First-principles data

| crystal | space group | theory | result |
|---|---|---|---|
| MgZn$_2$(AsO$_4$)$_2$ | P2$_1$/c, no. 14 | r²SCAN | 2p-projected electron count per O site in the occupied bands 5.1; centre of gravity of the occupied O 2p states with respect to the top of the valence band -2.48 eV |
| Ba2PdPt4Ga3 | P-4m2 | r²SCAN | EFG V$_{zz}$ (Ba) -0.83 ×10²¹ V/m²; EFG asymmetry (Ba) 0.43; magnitude of the Ba quadrupole coupling constant 4.72 MHz; Ba NQR frequency ν$_{NQR}$ (highest line) 2.43 MHz; EFG V$_{zz}$ (Pd) -0.87 ×10²¹ V/m²; EFG asymmetry (Pd) 0.00 |